Simulation summary

Compound	Case	Theory	Remark	Result
a-InGaZnO4	O atom (bonded to 1 In, 1 Ga and 2 Zn; 2.69 Å from the defect) at an O vacancy holding one H (charge -1; as H on metal; the missing O was bonded to 1 In and 2 Ga; nearest metals Ga at 1.5 Å, Zn at 1.6 Å, Zn at 2.3 Å, Ga at 2.5 Å and Ga at 3.0 Å)	r2SCAN meta-GGA	not checked against measurements; a learned potential made the glass; metals trap two of the electrons, and in HSE06 such forms are almost never as stable as charge +1; without the cell's charged background, about 0.2 eV higher per unit of positive charge; with the core hole its sign may differ	initial-state O 1s binding-energy shift (relative to its element's mean in the defect-free film) 0.50 eV; initial-state O 1s binding-energy shift (relative to the same atom without the defect) 0.12 eV
methylated a-SiO2 representing SiOCH, with surface densities of 2.8 nm⁻² for Si-CH3 and 1.4 nm⁻² for OH	reaction O-H* + Ru(PhEt)(Et-chd) → O-Ru(PhEt)(Et-chd·H)* (Ru(PhEt)(Et-chd) = (1-ethyl-1,4-cyclohexadiene)(ethylbenzene)ruthenium) at a full inhibitor layer of (dimethylamino)trimethylsilane (bound by SiMe3(NMe2) + H* → SiC3H9* + C2H7N; 0.7 per nm²), 1.45 nm² supercell, gas pressure 10 Pa	transition-state theory on HSE06-D3(BJ)//r2SCAN+rVV10	not checked against measurements; a spectator ligand has slipped on or left its metal; crowded by its periodic images; one patch of a glass that a learned potential made; the slab may have a lower form; with estimated vibrations	Arrhenius activation energy of the reaction from the adsorbed state (250 °C) 2.28 eV; log10 of the rate constant of the reaction from the adsorbed state in s⁻¹ (250 °C) -9.3; log10 of the forward rate per site in s⁻¹, ignoring the reverse reaction (250 °C) -16.5